bare W(110) slab, MoO2Br2 adsorbed on a full inhibitor layer of bis(dimethylamino)dimethylsilane (bound by SiMe2(NMe2)2 → SiC4H12N* + C2H6N*; 1.3 per nm²), less one molecule per cell,, 1.48 nm² cell | optB88-vdW//r2SCAN+rVV10 (remark: not checked against measurements) | adsorption energy of the intact molecule, negative when bound: -4.04 eV
bare CoSi2(111), ending in a Si-Co-Si trilayer, MoO2Cl2 adsorbed on a full inhibitor layer of aniline (bound by aniline → C6H6N* + H*; 3.6 per nm²), less one molecule per cell,, 1.10 nm² cell | optB88-vdW//r2SCAN+rVV10 (remark: not checked against measurements; includes a rearrangement of the surface) | adsorption energy of the intact molecule, negative when bound: -2.46 eV
bare Ru(0001), dimethylbis(methylcyclopentadienyl)hafnium adsorbed, 1.57 nm² cell | RPBE//r2SCAN+rVV10 (remark: not checked against measurements; the adsorbed molecule has a nearly broken bond) | adsorption energy of the intact molecule, negative when bound: 1.00 eV
Si3N4 (amorphous, 4.3 F and 4.3 NH per nm² of surface), (1-ethyl-1,4-cyclohexadiene)(ethylbenzene)ruthenium adsorbed, 1.16 nm² cell | rev-vdW-DF2//r2SCAN+rVV10 (remark: not checked against measurements; crowded by its periodic images; one patch of a glass that a learned potential made; the slab has a lower form) | adsorption energy of the intact molecule, negative when bound: -0.84 eV
bare Cu(111), tricarbonyl(trimethylenemethane)ruthenium adsorbed on a full inhibitor layer of butyltrihydroxysilane (bound by Si(nBu)(OH)3 → SiC4H11O3* + ½ H2; 5.4 per nm²), 1.48 nm² cell | optB88-vdW//r2SCAN+rVV10 (remark: not checked against measurements; the reference layer relaxed to a lower form) | adsorption energy of the intact molecule, negative when bound: -0.42 eV
native-oxide model for ruthenium consisting of a disordered RuO2 layer on Ru(0001) with 3.8 OH per square nanometre, bis(ethylcyclopentadienyl)ruthenium adsorbed on a full inhibitor layer of acetic acid (bound by AcOH + OH* → C2H3O2* + H2O; 3.8 per nm²), 1.57 nm² cell | optB88-vdW//r2SCAN+rVV10 (remark: not checked against measurements; its electronic state is in doubt; one patch of a glass that a learned potential made) | adsorption energy of the intact molecule, negative when bound: -1.36 eV
non-crystalline SiO2 with 4.1 surface OH groups per square nanometer, bis(1-dimethylamino-2-propoxo)nickel adsorbed on a full inhibitor layer of (dimethylamino)trimethylsilane (bound by SiMe3(NMe2) + H* → SiC3H9* + C2H7N; 2.8 per nm²), 1.45 nm² cell | HSE06-D3(BJ)//r2SCAN+rVV10 (remark: not checked against measurements; crowded by its periodic images; one patch of a glass that a learned potential made; the slab has a lower form) | adsorption energy of the intact molecule, negative when bound: -0.68 eV
bare TiN(100), Si2Cl6 adsorbed on a full inhibitor layer of butanethiol (bound by BuSH → C4H9S* + ½ H2; 5.6 per nm²), less one molecule per cell,, 1.78 nm² cell | r2SCAN+rVV10 (remark: not checked against measurements; the reference layer relaxed to a lower form) | adsorption energy of the intact molecule, negative when bound: -0.43 eV